DFT-HSE06 run on rhombohedral Pb4CdSTe4 (R-3m), uniaxially strained by +3% along [1-100], zero transverse strain finished: lowest optical phonon frequency at Γ (imaginary shown as negative) = -34.00 cm^-1
PET-OMAD-S (machine-learned potential) run on tetragonal ordered AlAs0.5Sb0.5 (P-4m2), biaxially strained by +2.4% in the (001) plane finished: energy relative to the unstrained structure = 7.804 meV per atom, mean in-plane stress σ∥ (positive = tensile) = 1.943 GPa
PBEsol on HSE06 bands with spin–orbit coupling run on cubic TaPtAl (F-43m), uniaxial strain ε = -1.2% along [110] finished: isotropically averaged hole mobility (T = 300 K) = 290.7 cm²/Vs, hole mobility along the stress direction at 300 K = 306.2 cm²/Vs, mean hole mobility transverse to the applied stress at 300 K = 283.0 cm²/Vs
DFT-r2SCAN run on Ra2LaSbO6 (R-3), +0.75% uniaxial strain along [11-20] (remark: without LO-TO splitting) finished: ω_max(Γ) = 718 cm^-1
DFT-PBEsol run on FrYSe2 (R-3m) finished: lowest optical phonon frequency at Γ (imaginary shown as negative) = 48.68 cm^-1
DFT-HSE06 run on orthorhombic Ba2Ac2O4IBr (Amm2) finished: calculated band gap = 4.3 eV
EAM (force field) run on monoclinic PdPtAg10 (C2/m) finished: transverse wave speed cT in a polycrystalline solid = 1.761 km/s, ΘD (elastic) = 231.9 K
DFT-PBEsol run on EuGe2-type barium disilicide finished: DOS within ~0.4 eV of EF = 0.352 states/eV per atom, G_VRH = 40.82 GPa, aggregate Young's modulus Y (VRH) = 98.91 GPa, c11 = 123.7 GPa, c12 = 38.37 GPa, c13 = 31.36 GPa
DFT-PBEsol run on In2AlSb3 (Imm2) (remark: without LO-TO splitting) finished: ω_max(Γ) = 299 cm^-1
DFT-PBEsol run on beta-lead dioxide, biaxially strained by -1.2% in the (100) plane finished: calculated band gap = 0.2 eV [observed: unstrained PbO2 (β, P42/mnm): optical gap 1.7 eV]
DD-r2SCANH run on geikielite (magnesium titanate) (R-3) finished: calculated band gap = 6.0 eV [observed: band gap 3.7 eV (geikielite)]
MACE-MPA-0 (machine-learned potential) run on Ti5Cu3 (P4/mmm) finished: incompressibility = 134 GPa